{"compound": "NaV4O8", "space_group": "#8", "system": "share: 10", "method": "HSE06 with 10% exact exchange", "HSE06 gap at a Fock exchange fraction of 10% [eV]": 0.35}